crystal & space group & case & method & remark & result \\
\hline
hexagonal La$_{2}$O$_{3}$ & P-3m1, trigonal & +2% axial strain along [11-20] at fixed cross-section & PBEsol & doubtful & hole mass (harmonic mean over directions) 1.851 m_e \\
Fe5 Si1 Sn2 & Cmmm, orthorhombic & - & AM05 & not the ground state; doubtful: it includes the strain energy of another functional's geometry & formation energy -0.01 eV/atom \\
WAlO4 & C2/m & +3% biaxial strain in the (100) plane & r2SCAN & doubtful & electron effective mass 2.52 m_e \\
BaAgAl3 & I4mm & - & PBEsol & - & formation energy -0.27 eV/atom \\